DFT results

Calculations on orthorhombic Mn₄PtPdNi₂ in Cmmm (at 10 GPa) with SCAN+rVV10 yield a density of states within about 0.2 eV of the Fermi energy of 0.580 states/eV per atom, a spin polarisation of the electronic states near the Fermi level of 9.34 % and a largest atomic spin magnetic moment of 3.563 μ_B.
Calculations on orthorhombic Pb₂CdZnSe₄ in Pmmm with DFT-LDA (remark: doubtful: it includes the strain energy of another functional's geometry) yield a formation energy per atom of -0.35 eV/atom.
With AM05, we obtain for monoclinic Na₄Ag₂I₅Cl in C2/m an average electron effective mass of 0.26 m_e.
Calculations on tetragonal MgBeSi₂As₄ in I4̄ (-1% biaxial strain in the (001) plane) with hybrid DFT (HSE06) yield a theoretical Eg^dir of 1.808 eV, a harmonic average of the effective mass of holes over crystal directions of 0.276 m_e, a ΔE vs. the undeformed cell of 1.610 meV atom⁻¹ and an average in-plane stress (tensile positive) of -1.203 GPa.
With AM05, we obtain for LaPtSn2Si in I4mm (on the lattice of LaPtGe2Si) a density of states within about 0.2 eV of the Fermi energy of 0.276 states/eV per atom.
With DFT (r2SCAN), we obtain for trigonal PbHgSSe in P3m1 a volume of 32.2 Å³ per atom.
Calculations on cubic CrMg₆ in Fm3̄m with DFT (r2SCAN) (remark: not the ground state) yield a formation energy per atom of 0.21 eV/atom.
Calculations on hexagonal RbAlAsH in P6₃mc with r2SCAN+D3(BJ) yield a theoretical Eg^dir of 2.603 eV.
Calculations on Pb3SeO6 in R-3 with DFT (PBEsol) yield an elastic-constant Debye temperature TD of 234.6 K.
With DFT (r2SCAN), we obtain for orthorhombic RuNi₅ in Amm2 (+2.4% biaxial strain in the (010) plane) a magnetization M of 0.78 μB per atom.
Calculations on tetragonal NaLi₂MoO₄ in P4̄2c with LAK yield a magnetization M of 0.12 μB per atom.
Calculations on orthorhombic Ti₅Pb in Cmmm (+0.5% biaxial strain in the (001) plane) with DFT (PBEsol) yield a density of states within about 0.2 eV of the Fermi energy of 1.253 states/eV per atom, a ΔE vs. the undeformed cell of 0.182 meV atom⁻¹ and an average in-plane stress (tensile positive) of 0.532 GPa.
Calculations on orthorhombic Hf₂Zr₂CrN₅ in Immm (spins alternating (110) planes) with hybrid DFT (HSE06) yield a largest atomic spin magnetic moment of 2.561 μ_B.
Calculations on rhombohedral In₅NAs₂Sb₂ in R3m with hybrid DFT (HSE06) yield a volume of 28.2 Å³ per atom.
With r2SCAN-L, we obtain for trigonal Cs₃ClBr₂ in P3̄m1 (remark: doubtful) a harmonic average of the effective mass of holes over crystal directions of 2.329 m_e.
With PET-OMat-S (machine-learned potential), we obtain for monoclinic CoNi₄Cu₃ in P2/m (+1% biaxial strain in the (001) plane) a volume of 11.3 Å³ per atom.
Calculations on tetragonal Rb₂MnH₄ in I4/mmm with PBEsol+DMFT (remark: not the ground state) yield a largest persistent d-electron local moment in the paramagnet of 3.721 μ_B and a max. d-shell μ_inst of 3.823 μ_B.
With revTPSS, we obtain for trigonal W₂Re₂S₅Te₃ in P3m1 a density of states within about 0.4 eV of the Fermi energy of 0.352 states/eV per atom.
With DFT (r2SCAN), we obtain for monoclinic Zn₃SbI₃ in Pm a formation energy per atom of -0.57 eV/atom.
With DFT (PBEsol), we obtain for Ni2CuAuSe8 in C2/m a formation energy per atom of -0.19 eV/atom.
With DFT-LDA, we obtain for tetragonal NiO₂ in I4₁/amd (remark: doubtful: it includes the strain energy of another functional's geometry) a ΔE (vs. P3̄m1 phase) of 173.3 meV atom⁻¹.
With GW (G0W0@PBE), we obtain for triclinic C₇H₉NO₂S in P1 (at 2 GPa) a theoretical energy gap of 6.17 eV.
With HSE06+BSE, we obtain for C8H14O6S2 in P-1 a lowest direct exciton binding energy of 3.281 eV, an energy of the first bright exciton of 4.125 eV and a refractive index at 589 nm including excitonic effects of 1.737.
With DFT (PBEsol), we obtain for Hf4C3O in R-3m (remark: without LO-TO splitting) a highest optical phonon frequency at Γ of 656 cm⁻¹.